First-principles data

1. zinc-blende CdSe (F-43m), (110) surface, 6.6 Å film: PET-MAD-S 1.6 (machine-learned potential) E_surf 0.40 J/m2